{"formula": "tetragonal InGa3P2As2", "sg": "#115", "case": "neutral Ga_{In}, 32-atom cell", "xc": "DFT-r2SCAN", "mean outward displacement of first-shell atoms from the defect site [Å]": -0.133, "maximum change in position of a host atom [Å]": 0.134}
{"formula": "LiNbO3-type MgTiO3", "sg": "#161", "case": "Pd_{Ti}, 1 in 8", "xc": "BEEF-vdW", "calculated largest eigenvalue gap in the neighborhood of the Fermi level [eV]": 1.828, "calculated energy gap between occupied and unoccupied states [eV]": 1.828, "measured": "undoped MgTiO3 (geikielite, R-3): band gap = 3.7 eV"}
{"formula": "defect chalcopyrite ZnAl2Te4", "case": "Hg_{Al} (site 2 of 2), 1 in 10", "xc": "DFT-PBEsol", "ΔE_sub [eV]": 1.36}
{"formula": "hexagonal ScSb", "sg": "#194", "case": "(11-20) slab, 8.2 Å film", "xc": "DFT-HSE06", "remark": "doubtful: this k-mesh is coarse for a metal", "valence band maximum below the vacuum level [eV]": 4.55}
{"formula": "L12 Pt3Ag", "sg": "#221", "case": "(311) slab, 7.1 Å film", "xc": "EAM (force field)", "surface energy γ [J/m2]": 2.13}
{"formula": "orthorhombic Mg2La3Au3Sn", "sg": "#38", "case": "(010) slab, 13.1 Å film", "xc": "BEEF-vdW", "DOS within ~0.2 eV of E_F [states/eV per atom]": 0.851}
{"formula": "orthorhombic Sc2ZnN", "sg": "#63", "xc": "DFT-PBEsol", "V/N [Å³ per atom]": 14.7}
{"formula": "Cd3Hg2S4Te", "sg": "Imm2", "case": "neutral Li interstitial, 30-atom cell, from the pure elements", "xc": "DFT-r2SCAN", "energy of formation [eV]": -0.64}